Simulation summary

We ran HSE on self-trapped holes (peroxide, charge state +2) in amorphous In-Zn-O (In:Zn = 2:1) (within a few Å of a VBM O site, initial bond lengths: O–Zn 1.88 and 1.90 Å, O–In 2.05 Å) (remark: a learned potential made the glass; not checked against measurements, and a related check on crystals missed; one site in one model) and found that its transition level below conduction band (+2/0) is 1.04 eV and its transition level above valence band (+2/0) is 0.85 eV. When a surface Ti atom (bonded to 8 Si, and to C of the adsorbate; 0.1 Å above the adsorbate-free surface's top heavy atom) beside intact adsorbed HfCp(NMe2)3 on bare TiSi₂ (001) substrate (C54 phase) (areal coverage of 0.64 per square nanometer) is calculated with RPBE ΔSCF on r2SCAN+rVV10 geometries (remark: its lab check passed, but had no case like this; the thin slab distorts; the surface is metastable, as it has a lower form; partly dissociated, with a bond stretched by over 18%), the core-level Ti 2p3/2 binding-energy shift (relative to the substrate's own line) is 0.56 eV.